Simulation summary

## Zn3STe2 (C222), P2 order
HSE06 hybrid DFT results
energy relative to the ordered C222 structure: 0.145 meV per atom

## ordered CaAl1.5Ga2.5 (No. 6)
PET-OMAD-S (machine-learned potential) results
energy relative to the ordered C222 structure: 27.45 meV per atom

## Ta2Ni3PdAu2 (No. 24)
DFT-LDA results
remark: doubtful: it includes the strain energy of another functional's geometry
energy relative to the ordered C222 structure: -27.01 meV per atom

## ordered Mg0.4Cd0.2Hg0.4Te (No. 22)
PET-OMAD-S (machine-learned potential) results
energy relative to the ordered C222 structure: -2.724 meV per atom

## ordered MnAl1.5Ga1.5 (No. 10)
HISS results
remark: doubtful: it includes the strain energy of another functional's geometry
energy relative to the ordered C222 structure: 5.966 meV per atom